Simulation summary

According to DFT-PBEsol, the (11-20) surface of KNaHg2Br6 in R-3 (14.2 Å film) has a CBM depth below vacuum of 4.3 eV.